Computed values

r2SCAN+rVV10 run on substrate-free HfO2 film with a thickness of 6 cation layers, cut parallel to the (001) plane of the polar Pca21 crystal, polar axis c, 1×2 cell, with 2 × (OH⁻ added on the positive face and H⁺ added on the negative face), doped with 1 Al for Hf and 1 F for O per 52 Å² cell, dopants in the outermost cation layer at the polarization's negative face (remark: not checked against measurements) finished: solution energy (taking up corundum and HF and giving off monoclinic HfO2 and H2O) = -1.660 eV per Al
DD-PBE0 run on interstitial Cu at the Σ19 (331)[1-10] symmetric tilt grain boundary in diamond-cubic Si, q = 0, 1 solute atom per 0.97 nm² (remark: not checked against measurements; its electronic state is unsure) finished: min E_seg vs. interstitial solute in bulk Si (E_seg < 0: segregation favored) = -0.36 eV
r2SCAN ΔSCF on r2SCAN+rVV10 geometries run on pristine RuAl(110), Ti atom (bonded to 4 I, and to 2 Ru and 2 Al of the surface) of intact adsorbed TiI4, at a coverage of 1.00/nm² (remark: its lab check passed, but had no case like this; partly dissociated, with a bond stretched by over 18%; its calibration, in a metal, may not carry over; at best metastable, as a reacted form is lower; less sure for a transition metal in a compound) finished: BE(Ti 2p3/2) relative to the Fermi edge with single-line experimental calibration = 454.38 eV
transition-state theory on r2SCAN+rVV10 run on amorphous SiO2 with one OH group to six Si (modelled as Si36O75H6), reaction Si-OH + HF → Si-F + H2O of one molecule with one Si-OH bond, at one 1.61 Å bond picked as typical, with the attacked Si bonded to 4 O, and the leaving O to 1 H and 1 Si at an angle of 127° to the bond (remark: not checked against measurements; the glass is a bond-switching model; the highest of 2 saddles; no tunnelling or back reaction) finished: log10(A/s⁻¹) at 900 °C (ZPE term included in A) = 11.9
r2SCAN meta-GGA run on Rh (Fm-3m), O trapped at a vacancy, O next to 3 Rh finished: minimum O-Rh distance = 1.99 Å, off-centre distance of oxygen from the closest ideal rhodium site (vacated) = 1.01 Å
HSE06 on r2SCAN geometries run on amorphous In-Ga-Zn oxide (In:Ga:Zn = 3:1:2), In atom (neighbours O at 2.09, 2.09, 2.15, 2.19 and 2.26 Å; nearest metal Zn at 2.96 Å; 4.9 Å from the defect) at an O vacancy (charge +1; the missing O was bonded to 2 In, 1 Ga and 1 Zn; nearest metals Ga at 1.8 Å, In at 2.2 Å, In at 2.6 Å, Zn at 2.7 Å and Ga at 3.7 Å) (remark: not checked against measurements; a learned potential made the glass; it may ionize in a larger cell; this method's Ga and In couplings were 30 to 70% too small in two measured radicals; the isotropic part lacks core polarization; this form is never the stable one in HSE06) finished: a_iso(¹¹⁵In) = 43.0 MHz, ¹¹⁵In HFCC (smallest-magnitude principal component) = 42.3 MHz, second-strongest principal hyperfine coupling to the indium-115 nucleus = 42.4 MHz, A_max(¹¹⁵In) (hyperfine principal value of largest magnitude) = 44.4 MHz
r2SCAN+rVV10 run on substrate-free HfO2 film with a thickness of 3 cation layers, cut parallel to the (001) plane of the polar Pca21 crystal, P ∥ c, OH⁻(ads) on the P+ face and H⁺(ads) on the P− face, 1 of each per 26 Å² cell (remark: the same calculation in HSE06 missed its lab check; sensitive to the arrangement of H; the k-mesh can miss a band edge) finished: bulk-based ionization potential (IP) of the positive polar face = 6.99 eV, ionisation potential from the bulk valence band maximum at the negatively polarised face = 7.23 eV
r2SCAN meta-GGA run on cubic strontium titanate (SrTiO3) (Pm-3m), cubic perovskite structure, in tension along [110], other stresses relaxed (remark: in r2SCAN the structure is unstable, or nearly so, even before it's strained; run without spin, though a magnetic state lies lower at the highest stress) finished: [001] lateral strain at a longitudinal tensile strain of 15% = -2.9 %, [001] lateral strain at a longitudinal tensile strain of 17.5% = -3.2 %, [001] lateral strain at a longitudinal tensile strain of 20% = -3.5 %, [001] lateral strain at a longitudinal tensile strain of 22.5% = -3.8 %, [001] lateral strain at a longitudinal tensile strain of 25% = -4.0 %, [001] lateral strain at a longitudinal tensile strain of 27.5% = -4.1 %